Computed values

Within r2SCAN+rVV10, amorphous Zr0.9Al0.1O1.95 (remark: a learned potential made the glass) is found to have a mass per unit volume of 5.27 g cm⁻³.
Within r2SCAN+rVV10, amorphous Zr58Pb37Ba5 oxide (remark: a learned potential made the glass) is found to have a density (d) of 6.417 g cm⁻³, an elastic modulus of 62.380 GPa, an average coordination number of the cations of 5.535, a mean bond distance of 2.247 Å and a formation energy per atom of -2.908 eV/atom.
amorphous As39Ge19S42 was studied in r2SCAN+rVV10 (remark: a learned potential made the glass), where its density (d) equals 3.619 g cm⁻³, its elastic modulus equals 24.798 GPa, its average coordination number equals 2.767, its mean bond distance equals 2.347 Å and its formation energy per atom equals -0.100 eV/atom.
Within r2SCAN+rVV10, amorphous As28Ge17Se55 (remark: a learned potential made the glass) is found to have a mass per unit volume of 4.35 g cm⁻³.
amorphous Fe77B13Nb10 was studied in r2SCAN (remark: a learned potential made the glass), where its density (d) equals 7.630 g cm⁻³, its average coordination number equals 12.235, its mean bond distance equals 2.557 Å and its formation energy per atom equals 0.068 eV/atom.
Within r2SCAN, B12Fe81Ni7 glass (remark: a learned potential made the glass) is found to have a mass per unit volume of 7.54 g cm⁻³.
Within a learned potential, amorphous Sb16Se40.3Te43.7 is found to have a mass per unit volume of 5.375 g cm⁻³, a number density n of 30.232 atoms/nm³ and an average coordination number of 2.479.
amorphous Si0.88Al0.12OxNy (N/(N+O) = 0.11) was studied in r2SCAN+rVV10 (remark: a learned potential made the glass), where its density (d) equals 2.410 g cm⁻³, its elastic modulus equals 93.240 GPa, its average coordination number of the cations equals 4.005, its mean bond distance equals 1.651 Å and its formation energy per atom equals -2.717 eV/atom.
Within r2SCAN+rVV10, amorphous Nb2O5-TiO2-WO3-SiO2 (28.2 mol% Nb2O5, 14.1 mol% WO3 and 9 mol% SiO2, balance TiO2) (remark: a learned potential made the glass) is found to have a mass per unit volume of 4.29 g cm⁻³.
amorphous Ta2O5-Al2O3-Nb2O5-SiO2 (17.6 mol% Al2O3, 14.8 mol% SiO2 and 11.1 mol% Nb2O5, balance Ta2O5) was studied in r2SCAN+rVV10 (remark: a learned potential made the glass), where its mass per unit volume equals 6.11 g cm⁻³.
Within r2SCAN+rVV10, amorphous In0.9Sn0.05W0.05O1.6 (remark: a learned potential made the glass) is found to have a density (d) of 6.841 g cm⁻³, an elastic modulus of 100.580 GPa, an average coordination number of the cations of 5.537, a mean bond distance of 2.134 Å and a formation energy per atom of -1.807 eV/atom.
Within r2SCAN+rVV10, amorphous SiO2-K2O-ZnO (25.6 mol% ZnO and 16.3 mol% K2O, balance SiO2) (remark: a learned potential made the glass) is found to have a density (d) of 2.709 g cm⁻³, an elastic modulus of 42.183 GPa, an average coordination number of the cations of 4.719, a mean bond distance of 2.163 Å and a formation energy per atom of -2.581 eV/atom.